Calculated properties

Compound & Case & Theory & Remark & Result \\
\hline
CH₂C(CH₂)NH₂/NiSi(010) (Ni/Si-terminated, axis convention b < a < c) & - & rev-vdW-DF2 & - & shortest bond from adsorbate C to surface Si 2.00 Å; longest C-C bond length within the adsorbate 1.46 Å; C-N bond length within the adsorbate 1.33 Å \\
CH₃CHCH₂ adsorbed at 13.4 Si nm⁻² precoverage on the Ni-terminated δ-Ni₂Si(100) surface (axes b<a<c) & simulation cell of 1.05 nm² in the surface plane & rev-vdW-DF2 & the surface itself rearranges & shortest bond from adsorbate C to surface Si 1.90 Å; longest C-H bond length within the adsorbate 1.11 Å; longest C-C bond length within the adsorbate 1.54 Å \\